First-principles data

compound & symmetry & measured & theory & result \\
\hline
ScIn$_2$TaO$_6$ & No. 149 & - & r2SCAN & crystal density 5.44 g/cm^3; energy relative to competing phases 68 meV atom⁻¹; cohesive energy E$_c$ 6.02 eV/atom \\
palladseite (Pd$_{17}$Se$_{15}$) & - & density = 8.34 g/cm³ (X-ray density, X-ray diffraction) & LDA & crystal density 8.60 g/cm^3; energy relative to competing phases -19 meV atom⁻¹; total DOS at the Fermi energy 0.53 per eV per atom \\